DFT (r2SCAN) gives Zr3Ni2PtZn3 [P-62m] an absorption cross section per unit volume of a small sphere in water from 400 to 700 nm of 13 μm²/μm³ and an absorption cross section per unit volume of a small sphere in water from 700 to 1350 nm of 6.4 μm²/μm³.